First-principles data

Calculations on Si on P's site in zinc-blende AlP (F-43m) (charge -1, no free-carrier scattering, 1e20 defects/cm³) with r²SCAN + T-matrix and Boltzmann transport (remark: this method missed its lab check on dopants that give free carriers; the defect's scattering is probably a little low; the change in the bonds probably reaches beyond the atoms calculated) yield a LTC at 300 K with the defect modelled solely by changes in interatomic force constants of 88.8 W/(m·K).

Calculations on the point defect Se_{O} in α-aluminum(III) oxide (isotropic average, with 1e20 neutral defects per cm³) with PBEsol (partly with r²SCAN force constants) + T-matrix and Boltzmann transport (remark: the same calculation in r2SCAN missed its lab check) yield a phonon thermal conductivity k_ph at 300 K for a Casimir length of 20 nm of 10.0 W/(m·K), a phonon thermal conductivity k_ph at 300 K for a Casimir length of 100 nm of 15.1 W/(m·K) and a phonon thermal conductivity k_ph at 300 K for a Casimir length of 1000 nm of 21.6 W/(m·K).

With PBEsol (partly with r²SCAN force constants) + T-matrix and Boltzmann transport, we obtain for interstitial Li in β-Si3N4 (P63/m) (charge +1, no free-carrier scattering, 1e20 defects/cm³) (remark: the same calculation in r2SCAN missed its lab check on dopants that give free carriers; the defect's scattering is probably a little low; this method makes the pure crystal's conductivity far too high; rough, as an atom is too loosely held to be harmonic) an in-plane (⊥ c) lattice thermal conductivity at 300 K of 97.6 W/(m·K) and a phonon thermal conductivity parallel to the c-axis at T = 300 K of 226 W/(m·K).

Calculations on Br on Si's site in diamond cubic Si (Fd-3m) (charge +1, no free-carrier scattering) with r²SCAN + T-matrix and Boltzmann transport (remark: this method missed its lab check on dopants that give free carriers; rough, as it's largely extrapolated to long waves; rough, as its electronic state depends on the k-points) yield a κ_L at 300 K with 1 × 10²¹ defects/cm³ of 20.7 W/(m·K).

Calculations on the point defect La_{Si} in 3C-carborundum (F-43m) (electrically neutral, paramagnetic with 1 unpaired e⁻) with r²SCAN + T-matrix and Boltzmann transport (remark: this method missed its lab check; leaves out scattering by the defect's spin or reorientation; may not be converged in the phonon mesh; rough, as it's largely extrapolated to long waves) yield a κ_L at 300 K with 1 × 10²¹ defects/cm³ of 40.4 W/(m·K).

Calculations on the point defect As_{Ga} in corundum-type gallium sesquioxide (+2 charge state, 1 × 10²⁰ defects per cm³, excluding scattering by free carriers, isotropic average) with PBEsol (partly with r²SCAN force constants) + T-matrix and Boltzmann transport (remark: the same calculation in r2SCAN missed its lab check on dopants that give free carriers; the defect's scattering is probably a little low) yield a phonon thermal conductivity k_ph at 300 K for a Casimir length of 20 nm of 5.41 W/(m·K), a phonon thermal conductivity k_ph at 300 K for a Casimir length of 100 nm of 8.28 W/(m·K) and a phonon thermal conductivity k_ph at 300 K for a Casimir length of 1000 nm of 12.2 W/(m·K).

Calculations on the point defect Fe_{Mg} in magnesium monoxide (MgO) (defect conc. 1E20/cm3, q = +1, 5 unpaired e⁻, excl. free-carrier scattering) with HSE06 (partly with r²SCAN force constants) + T-matrix and Boltzmann transport (remark: the same calculation in r2SCAN missed its lab check on dopants that give free carriers; the defect's scattering is probably a little low; leaves out scattering by the defect's spin or reorientation) yield a phonon thermal conductivity k_ph at 300 K for a Casimir length of 20 nm of 17.8 W/(m·K), a phonon thermal conductivity k_ph at 300 K for a Casimir length of 100 nm of 28.2 W/(m·K) and a phonon thermal conductivity k_ph at 300 K for a Casimir length of 1000 nm of 38.0 W/(m·K).

Calculations on vanadium replacing Ga in gallium monophosphide (GaP) (neutral charge state, spin magnetic moment 2 μ_B) with r²SCAN + T-matrix and Boltzmann transport (remark: this method missed its lab check; leaves out scattering by the defect's spin or reorientation) yield a phononic thermal conductivity at 300 K with 1 × 10¹⁷ defects per cubic centimeter of 104 W/(m·K), a phononic thermal conductivity at 300 K with 1 × 10¹⁸ defects per cubic centimeter of 103 W/(m·K), a lattice heat conductivity for 1 × 10¹⁹ defects per cubic centimeter at 300 K of 97.0 W/(m·K), a lattice thermal conductivity κ_L (300 K, 1e20 defects/cm³) of 66.7 W/(m·K) and a κ_L at 300 K with 1 × 10²¹ defects/cm³ of 28.5 W/(m·K).

Calculations on the point defect Zr_{Al} in aluminium arsenide (AlAs) (net charge +1 per defect, number density 1 x 10^20/cm^3, scattering by free charge carriers excluded) with r²SCAN + T-matrix and Boltzmann transport (remark: this method missed its lab check on dopants that give free carriers) yield a lattice thermal conductivity at 300 K with defect scattering from the mass difference only of 50.5 W/(m·K).

Calculations on the point defect Si_{Ga} in gallium(III) antimonide (GaSb) (defects of charge +1, ignoring scattering from mobile carriers) with r²SCAN + T-matrix and Boltzmann transport (remark: this method missed its lab check on dopants that give free carriers; the defect's scattering is probably a little low) yield a phononic thermal conductivity at 300 K with 1 × 10¹⁷ defects per cubic centimeter of 36.2 W/(m·K), a phononic thermal conductivity at 300 K with 1 × 10¹⁸ defects per cubic centimeter of 36.2 W/(m·K), a lattice heat conductivity for 1 × 10¹⁹ defects per cubic centimeter at 300 K of 35.5 W/(m·K), a lattice thermal conductivity κ_L (300 K, 1e20 defects/cm³) of 31.0 W/(m·K) and a κ_L at 300 K with 1 × 10²¹ defects/cm³ of 18.6 W/(m·K).

Calculations on the point defect Zn_{In} in indium mononitride (InN) (net charge -1 per defect, number density 1 x 10^20/cm^3, scattering by free charge carriers excluded) with PBEsol (partly with r²SCAN force constants) + T-matrix and Boltzmann transport (remark: the same calculation in r2SCAN missed its lab check on dopants that give free carriers; the defect's scattering is probably a little low; the host's gap nearly or wholly closes in this functional) yield an in-plane (⊥ c) lattice thermal conductivity at 300 K of 81.9 W/(m·K) and a phonon thermal conductivity parallel to the c-axis at T = 300 K of 86.3 W/(m·K).

Calculations on the point defect B_{Sn} in cassiterite (tin(IV) oxide) (orientationally averaged, 1×10²⁰ cm⁻³ defects in the -1 charge state, B displaced on relaxation into an interstitial–vacancy-like pair, without phonon–carrier scattering) with r²SCAN + T-matrix and Boltzmann transport (remark: this method missed its lab check on dopants that give free carriers; the defect's scattering is probably a little low) yield a phonon thermal conductivity k_ph at 300 K for a Casimir length of 20 nm of 8.72 W/(m·K), a phonon thermal conductivity k_ph at 300 K for a Casimir length of 100 nm of 14.0 W/(m·K) and a phonon thermal conductivity k_ph at 300 K for a Casimir length of 1000 nm of 20.7 W/(m·K).

Calculations on the point defect S_{As} in indium monoarsenide (InAs) (defects of charge +1, ignoring scattering from mobile carriers) with PBEsol (partly with r²SCAN force constants) + T-matrix and Boltzmann transport (remark: the same calculation in r2SCAN missed its lab check on dopants that give free carriers; the defect's scattering is probably a little low; the host's gap nearly or wholly closes in this functional) yield a phononic thermal conductivity at 300 K with 1 × 10¹⁷ defects per cubic centimeter of 20.8 W/(m·K), a phononic thermal conductivity at 300 K with 1 × 10¹⁸ defects per cubic centimeter of 20.8 W/(m·K), a lattice heat conductivity for 1 × 10¹⁹ defects per cubic centimeter at 300 K of 20.3 W/(m·K), a lattice thermal conductivity κ_L (300 K, 1e20 defects/cm³) of 17.5 W/(m·K) and a κ_L at 300 K with 1 × 10²¹ defects/cm³ of 10.8 W/(m·K).

With PBEsol (partly with r²SCAN force constants) + T-matrix and Boltzmann transport, we obtain for vanadium replacing Al in aluminium nitride (AlN) (+2 charge state, 1 × 10²⁰ defects per cm³, excluding scattering by free carriers, isotropic average) (remark: the same calculation in r2SCAN missed its lab check on dopants that give free carriers; the defect's scattering is probably a little low) a LTC at 300 K with the defect modelled solely by changes in interatomic force constants of 228 W/(m·K).

Calculations on the point defect As_{P} in indium monophosphide (InP) (1 × 10²⁰ neutral defects per cubic centimeter) with HSE06 (partly with r²SCAN force constants) + T-matrix and Boltzmann transport (remark: the same calculation in r2SCAN missed its lab check) yield a lattice thermal conductivity at 300 K with defect scattering from the mass difference only of 54.0 W/(m·K) and a LTC at 300 K with the defect modelled solely by changes in interatomic force constants of 67.8 W/(m·K).

With PBEsol (partly with r²SCAN force constants) + T-matrix and Boltzmann transport, we obtain for P on O's site in ZnInGaO4 (R3m) (ordered model, (3 Ga + 1 Zn)-coordinated O site, charge +1, P relaxed off the site, no free-carrier scattering, 1e20 defects/cm³, averaged over directions) (remark: the same calculation in r2SCAN missed its lab check on dopants that give free carriers; the defect's scattering is probably a little low; the real, disordered material conducts heat much less well) a phonon thermal conductivity k_ph at 300 K for a Casimir length of 20 nm of 4.39 W/(m·K), a phonon thermal conductivity k_ph at 300 K for a Casimir length of 100 nm of 7.12 W/(m·K) and a phonon thermal conductivity k_ph at 300 K for a Casimir length of 1000 nm of 11.9 W/(m·K).

With PBEsol (partly with r²SCAN force constants) + T-matrix and Boltzmann transport, we obtain for As on Ga's site in wurtzite GaN (P63mc) (neutral, 1e20 defects/cm³) (remark: the same calculation in r2SCAN missed its lab check) an in-plane (⊥ c) lattice thermal conductivity at 300 K of 107 W/(m·K) and a phonon thermal conductivity parallel to the c-axis at T = 300 K of 89.9 W/(m·K).

Calculations on the point defect As_{i} in cubic diamond (carbon) (+1 charge state with 2 unpaired e⁻, excluding scattering by free carriers) with r²SCAN + T-matrix and Boltzmann transport (remark: this method missed its lab check on dopants that give free carriers; leaves out scattering by the defect's spin or reorientation) yield a phononic thermal conductivity at 300 K with 1 × 10¹⁷ defects per cubic centimeter of 2300 W/(m·K), a phononic thermal conductivity at 300 K with 1 × 10¹⁸ defects per cubic centimeter of 2050 W/(m·K), a lattice heat conductivity for 1 × 10¹⁹ defects per cubic centimeter at 300 K of 1220 W/(m·K) and a lattice thermal conductivity κ_L (300 K, 1e20 defects/cm³) of 378 W/(m·K).

Calculations on the point defect Sc_{In} in cubic diindium trioxide (C2 site of the In sublattice, no net charge, 1x10^20 defects per cm^3) with HSE06 (partly with r²SCAN force constants) + T-matrix and Boltzmann transport (remark: the same calculation in r2SCAN missed its lab check) yield a phonon thermal conductivity k_ph at 300 K for a Casimir length of 20 nm of 3.69 W/(m·K), a phonon thermal conductivity k_ph at 300 K for a Casimir length of 100 nm of 6.07 W/(m·K) and a phonon thermal conductivity k_ph at 300 K for a Casimir length of 1000 nm of 10.1 W/(m·K).

Calculations on the point defect Fe_{i} in gallium monoarsenide (GaAs) (defect conc. 1E20/cm3, q = +1, 3 unpaired e⁻, excl. free-carrier scattering) with PBEsol (partly with r²SCAN force constants) + T-matrix and Boltzmann transport (remark: the same calculation in r2SCAN missed its lab check on dopants that give free carriers; the defect's scattering is probably a little low; leaves out scattering by the defect's spin or reorientation; rough, as an atom is too loosely held to be harmonic; sensitive to a small gap between the defect's levels) yield a LTC at 300 K with the defect modelled as massless and altering only the interatomic force constants of 17.4 W/(m·K).

Calculations on the point defect Cu_{Ge} in germanium (Ge) (defects of charge -3, ignoring scattering from mobile carriers) with r²SCAN + T-matrix and Boltzmann transport (remark: this method missed its lab check on dopants that give free carriers; sensitive to a small gap between the defect's levels) yield a phononic thermal conductivity at 300 K with 1 × 10¹⁷ defects per cubic centimeter of 60.3 W/(m·K), a phononic thermal conductivity at 300 K with 1 × 10¹⁸ defects per cubic centimeter of 59.9 W/(m·K), a lattice heat conductivity for 1 × 10¹⁹ defects per cubic centimeter at 300 K of 56.0 W/(m·K), a lattice thermal conductivity κ_L (300 K, 1e20 defects/cm³) of 40.0 W/(m·K) and a κ_L at 300 K with 1 × 10²¹ defects/cm³ of 18.0 W/(m·K).

Calculations on the point defect La_{B} in cubic boron nitride (1 × 10²⁰ neutral defects per cubic centimeter) with r²SCAN + T-matrix and Boltzmann transport (remark: this method missed its lab check) yield a phonon thermal conductivity k_ph at 300 K for a Casimir length of 20 nm of 51.8 W/(m·K), a phonon thermal conductivity k_ph at 300 K for a Casimir length of 100 nm of 116 W/(m·K) and a phonon thermal conductivity k_ph at 300 K for a Casimir length of 1000 nm of 179 W/(m·K).

Calculations on m-zirconium(IV) oxide (directionally averaged) with PBEsol (partly with r²SCAN force constants) + Boltzmann transport (3- and 4-phonon and isotope scattering) (remark: not checked against measurements; the host's anharmonic force constants fit less well than usual) yield a phonon thermal conductivity k_ph at 300 K for a Casimir length of 20 nm of 5.17 W/(m·K), a phonon thermal conductivity k_ph at 300 K for a Casimir length of 100 nm of 7.63 W/(m·K) and a phonon thermal conductivity k_ph at 300 K for a Casimir length of 1000 nm of 9.95 W/(m·K).